Calculated properties

Formula; Space group; Method; Bulk modulus [GPa]
AlInO3; R3c; MACE-MPA-0 (machine-learned potential); 167